- Mn6SiGeC2 (P4/mmm): MACE-MPA-0 (machine-learned potential) C44 48.52 GPa